Calculations on adsorbed ZnF on Mo(110) with r2SCAN+rVV10//rev-vdW-DF2 (remark: the same calculation in rev-vdW-DF2 missed its lab check; some starts fell apart, so it may be short-lived) yield a reaction energy of formation from solid zinc, gaseous HF and gaseous H₂ of -1.32 eV.
Calculations on CHOH adsorbed on Ru(0001) with optB88-vdW//rev-vdW-DF2 (remark: the same calculation in rev-vdW-DF2 missed its lab check; some starts fell apart, so it may be short-lived) yield an E_f [CH₄(g)/H₂O(g)/H₂(g) reference] of 1.17 eV.
Calculations on O_i in a melt-quenched a-InGaZnO₄ model, dT/dt = -270 K/ps during the quench (at a site where it rests at charge 0 as a peroxide ion, with O bonded to Zn at 2.00 Å, In at 2.07 Å, Ga at 2.30 Å, and O bonded to Ga at 1.95 Å, In at 2.31 Å, In at 2.56 Å, Fermi level at the conduction band minimum, against ½O2) with HISS (remark: a learned potential made the glass; not checked against measurements, and a related check on crystals missed; one site in one model) yield a charged-state formation energy (q = 0) of 1.02 eV.